r2SCAN+D3(BJ) run on AuAsS in Cm finished: mean distance from the S site to its 7 nearest neighbours = 2.880 Å